{"formula": "tetragonal Sc4SiPS2", "sg": "I4/mmm, no. 139", "xc": "PBEsol", "density [g/cm³]": 3.50, "states at Fermi level [per eV per atom]": 0.29}